Within r²SCAN with HSE06 band edges, Ru2Si on AlGaAs2(110) (remark: this method failed a lab check: a barrier's change between two contacts on one III–V crystal; this method failed a lab check: a barrier's change between two nitrides or other such compounds on Si or Ge) is found to have an electron barrier of 0.590 eV and a hole barrier of 1.15 eV. a Zr$_5$Si$_3$ (10-10) (P6$_3$/mcm)/lanthanum oxychloride (001) (P4/nmm) stack was studied in r²SCAN+rVV10 with HSE06 band edges (remark: this method failed a lab check: a barrier's change between two metals on one substrate), where its electron barrier equals 0.844 eV and its hole barrier equals 4.76 eV. In4 Mg1 Sc3 in No. 139 was studied in r2SCAN, where its density equals 5.80 g/cm³, its energy above competing phases equals 23 meV/atom, its cohesive energy equals 3.40 eV/atom and its states at Fermi level equals 0.47 per eV per atom. Within HSE06+SOC, CdS/Zn0.125Mg0.875Se on InP(001) is found to have an electron barrier from the first layer into the second of 1.08 eV, a hole barrier from the first layer into the second of 0.126 eV, a computed first layer's gap of 2.09 eV and a computed second layer's gap of 3.30 eV.